{"formula": "TiTaH₃", "sg": "P4/nmm, #129", "xc": "r2SCAN", "theoretical density [g/cm3]": 9.16, "E_compound − E_competing phases [meV atom⁻¹]": 11, "cohesive energy [eV per atom]": 4.33, "total DOS at the Fermi energy [per eV per atom]": 0.20}
{"formula": "ordered TiGe₀.₅Si₁.₅", "sg": "Amm2, #38", "xc": "r2SCAN", "theoretical density [g/cm3]": 4.77, "E_compound − E_competing phases [meV atom⁻¹]": 49, "cohesive energy [eV per atom]": 5.03, "total DOS at the Fermi energy [per eV per atom]": 0.24}